With ωB97M-V//ωB97X-D3(BJ), we obtain for the gas-phase dissociative electron attachment e⁻ + InMe2Et → InMeEt + CH3⁻ (remark: not checked against measurements) a 0 K thermochemical limit for the reaction of 2.66 eV. Calculations on TaI2⁻ formation by electron attachment to gas-phase TaOI2 with loss of a neutral oxygen atom with B2GP-PLYP-D3(BJ)//ωB97X-D3(BJ) (remark: not checked against measurements; a ground state's spin is unsure) yield a 0 K thermochemical limit for the reaction of 6.50 eV.